With PBEsol, we obtain for TiMo2WFe8 in P3m1 (remark: doubtful: it includes the strain energy of another functional's geometry) a mixing energy relative to TiMo3Fe8 and TiW3Fe8 in the P3m1 structure of -0.274 meV/atom.